Computed values

When Ag1 Al1 Ge1 S4 (I-4, #82) is calculated with SCAN+rVV10, the theoretical largest Eg near the Fermi energy is 2.493 eV and the theoretical energy separation between the highest filled and lowest empty states is 2.493 eV.
When the Bi_Sb^0 defect in Bi1 Sb1 Sc2 (R-3m, #166) (pure-element reservoirs, 28-atom supercell) is calculated with rev-vdW-DF2 (remark: doubtful: it includes the strain energy of another functional's geometry), the E_form is 0.5 eV.
When the (11-20) surface of LuAuSi (P-6m2) (8.5 Å film) is calculated with r²SCAN+SOC (remark: doubtful: it includes the strain energy of another functional's geometry), the surface energy per unit area is 1.6 J/m^2.
We ran LDA on a 2D form of zirconium silicon telluride (ZrSiTe) (P4/nmm, #129) (number of layers: 1) (remark: doubtful) and found that its vacuum work function is 4.9 eV.